Computed values

PET-MAD-S 1.6 (machine-learned potential) predicts that a neutral carbon antisite on the nitrogen site in Hf₂CN (P3̄m1) (36-atom cell, from the pure elements) has a defect formation energy of 2.16 eV. r²SCAN predicts that a neutral platinum antisite on the sulfur site in KPt₂S₃ (R3̄m) (24-atom cell, from the pure elements) has a defect formation energy of 2.67 eV. r2SCAN+rVV10 gives a neutral S-on-W antisite in WMoS2Te2 (P-6m2) (24-atom cell, from the pure elements) (remark: doubtful: it includes the strain energy of another functional's geometry) a defect formation energy of 4.78 eV. PET-OMAD-S (machine-learned potential) gives a neutral nitrogen interstitial in TiTaNbC₃ (P3m1) (24-atom cell, from the pure elements) a defect formation energy of 3.72 eV.